## BiMg₂O₄ (I4₁/amd), neutral bismuth on the magnesium site, 28-atom supercell, referenced to the pure elements
SevenNet-l3i5 (machine-learned potential) results
formation energy: 3.3 eV

## Ga₄Pt₃IrLa₂ (P4̄m2), neutral lanthanum-site vacancy, 30-atom supercell, referenced to the pure elements
PET-OMAD-S (machine-learned potential) results
formation energy: 3.9 eV